Calculated properties

At the transition-state theory on r²SCAN+rVV10 level, the reaction Si3H8(g) → Si2H5* + SiH3* (dissociative adsorption) at the two atoms of the upper terrace's last dimer (bare Si and bare Si) on otherwise H-terminated Si(001)-(2×1) with rebonded SB steps (4.73 nm² slab cell) (remark: this method missed its lab check on barriers) shows a common logarithm of the barrier-crossing frequency per free site, in s⁻¹, from the gas at 1 Torr and 400 °C of -0.1, a common logarithm of the barrier-crossing frequency per free site, in s⁻¹, from the gas at 1 Torr and 600 °C of 0.1, a common logarithm of the barrier-crossing frequency per free site, in s⁻¹, from the gas at 1 Torr and 800 °C of 0.3, a common logarithm of the barrier-crossing frequency per free site, in s⁻¹, from the gas at 1 Torr and 1000 °C of 0.4, a log₁₀ of the first-order rate constant for reaction from the adsorbed state, in s⁻¹, at 400 °C of 8.6 and a log₁₀ of the first-order rate constant for reaction from the adsorbed state, in s⁻¹, at 600 °C of 9.4.